NbAu (P4/mmm) by r²SCAN → lowest optical phonon frequency at Γ (imaginary shown as negative) 128.9 1/cm
GaPOSe2S (P1) by DFT-LDA → enthalpy of mixing ΔH_mix from the P1 end members GaPOS3 and GaPOSe3 -0.262 meV/atom